Mn3Nb8O16 (Cm) was studied in r²SCAN, where its bulk modulus B equals 142 GPa.
Within r2SCAN+rVV10, KNb8P4Se8 (P-6m2, no. 187) is found to have a theoretical density of 5.39 g/cm³, a decomposition energy (negative if stable) of 15 meV per atom, a crystal binding energy relative to isolated atoms of 5.42 eV per atom and a density of states at the Fermi level of 0.54 per eV per atom.
Within r²SCAN, K2W3S4 (Pm-3m, no. 221) is found to have a rigidity modulus of 14 GPa and a Young's modulus E of 35 GPa.
perovskite GdGaO3 was studied in r²SCAN, where its wavenumber of the lowest optical phonon at the Γ point equals 90 cm⁻¹.
a Ni17B8(311) slab (Fm-3m, no. 225) (without spin polarization) was studied in r²SCAN (remark: perhaps lowered by a distortion), where its surface energy σ equals 2.20 J m-2.
A N(C) center in Sr2C3 (C2/m, no. 12) was studied in a hydrogen-like model (on r2SCAN+rVV10's band mass) (remark: a hydrogen-like estimate), where its EC − ED of the dopant equals 0.02 eV and its distance of the deepest charge transition level from the closer band edge equals 0.02 eV.
MgCdS2 (I-42d, no. 122) was studied in r2SCAN+rVV10, where its V/N equals 23.7 Å^3/atom.
Within r²SCAN, NaCa3Mn6O16 (Cm) is found to have a bulk modulus B of 134 GPa.
Ca23InPaW7O48 (P-1) was studied in r2SCANh, where its calculated energy band gap equals 4.03 eV.
Within HSE06, as a correction to r2SCAN+rVV10, a Mg3ZnO3(OH)F(0001) slab (P-3m1, no. 164) is found to have an ionisation energy calculated with HSE06 of 9.91 eV and a hybrid-functional (HSE06) electron affinity at the most stable facet of 7.77 eV.
Dy6Ni16Si7 (Fm-3m, no. 225) was studied in r²SCAN, where its V/N equals 13.7 Å^3/atom.
Within PBEsol, RbIn31 (I4/mmm, no. 139) is found to have a V/N of 26.2 Å^3/atom.
Rb2Mo3Tc3Sb3Se3 (P-6, no. 174) was studied in r2SCAN+rVV10, where its theoretical density equals 6.32 g/cm³, its decomposition energy (negative if stable) equals 82 meV per atom and its crystal binding energy relative to isolated atoms equals 4.46 eV per atom.
CoAlSi (F-43m) was studied in r²SCAN, where its heat of formation equals -0.33 eV per atom.
Be4SiN4 (Pnnm, no. 58) was studied in HSE06, where its heat of formation equals -1.18 eV per atom.
Within r²SCAN, Ba2IrNbO6 (Fm-3m, no. 225) is found to have a bulk modulus B of 186 GPa.